Within DFT-PBEsol, Y2S2Se (No. 71) is found to have a formation energy of -2.07 eV per atom.